DFT results

Compound & Space group & Functional & Calculated density [g/cm³] & Decomposition energy ΔEd (compound minus competing phases) [meV per atom] & E_coh [eV/atom] \\
\hline
La4BiO4Br & Imma & r2SCAN & 6.65 & -52 & 6.23 \\